Computed values

Li3GaF6 (space group C2/m) by PBEsol => formation energy -2.83 eV per atom
BSeBr (space group Pnma) by r2SCAN => volume 27.2 Å³ per atom